PET-MAD-S 1.6 (machine-learned potential) gives AgAuCuSn in P3m1, #156 a formation energy of 0.19 eV per atom.

PBE gives Cd$_{3}$PAs in Cmme, #67 (remark: doubtful: it includes the strain energy of another functional's geometry) a formation energy of 0.10 eV per atom.

PBEsol gives BaPbSn2Se6 in P4/mmm a formation energy of -0.47 eV per atom.

PBE+U predicts that NaLi$_{2}$VF$_{8}$ in Cmcm, #63 has a formation energy of -2.95 eV per atom.

RPBE gives PbAl2TiO6 in P4/mmm (remark: doubtful: it includes the strain energy of another functional's geometry) a formation energy of -1.93 eV per atom.

MACE-MPA-0 (machine-learned potential) predicts that LuIr$_{3}$B$_{2}$ in P6/mmm, #191 has a formation energy of -0.70 eV per atom.

LAK gives ZrNiSi2 in P4/mmm a formation energy of -0.32 eV per atom.

PBE gives NaLiTaNbO$_{6}$ in R3, #146 (remark: doubtful: it includes the strain energy of another functional's geometry) a formation energy of -2.63 eV per atom.

MACE-MPA-0 (machine-learned potential) gives Fe2Co2PtNi3 in P4mm a formation energy of -0.09 eV per atom.

PBEsol predicts that HfTiNi$_{6}$ in P$\bar{6}$m2, #187 has a formation energy of -0.51 eV per atom.

MACE-MPA-0 (machine-learned potential) gives Li$_{5}$ZrNAs$_{2}$ in P4/mmm, #123 a formation energy of -0.76 eV per atom.

LDA gives CdSc2O4 in Fd-3m (remark: doubtful: it includes the strain energy of another functional's geometry) a formation energy of -3.13 eV per atom.

PBE+D4 predicts that LiAgH$_{3}$ in R3c, #161 has a formation energy of 0.02 eV per atom.

PBE gives Co₅TmSb in Pnma, no. 62 a formation energy of -0.18 eV per atom.

SevenNet-0 (machine-learned potential) predicts that InBNSb in R3m (remark: doubtful: it relaxed to a cell whose proportions differ from the given one's by over 8%) has a formation energy of 0.04 eV per atom.

PBEsol gives InGaTe$_{3}$ in P6$_{3}$/mmc, #194 a formation energy of -0.07 eV per atom.

LAK predicts that Mg$_{2}$Zn$_{3}$O$_{5}$ in R3m, #160 (remark: doubtful: it includes the strain energy of another functional's geometry) has a formation energy of -2.25 eV per atom.

LDA predicts that In$_{2}$ClI in Amm2, #38 has a formation energy of -0.83 eV per atom.

PBE predicts that Pb2ZrGeN4 in Cm (remark: doubtful: it includes the strain energy of another functional's geometry) has a formation energy of -0.20 eV per atom.

vdW-DF-cx gives Mn$_{3}$Co$_{3}$Ge$_{2}$ in Amm2, #38 (remark: doubtful: it includes the strain energy of another functional's geometry) a formation energy of -0.06 eV per atom.

PET-OMAD-S (machine-learned potential) predicts that B$_{5}$P$_{3}$AsSb in R3m, #160 has a formation energy of -0.11 eV per atom.

PBE predicts that Hf$_{3}$V$_{2}$CN$_{4}$ in R$\bar{3}$m, #166 (remark: doubtful: it includes the strain energy of another functional's geometry) has a formation energy of -1.35 eV per atom.

r²SCAN gives GeSi$_{3}$O$_{8}$ in P3, #143 a formation energy of -2.71 eV per atom.

optB88-vdW predicts that Cd$_{2}$SSe in R$\bar{3}$m, #166 has a formation energy of -0.60 eV per atom.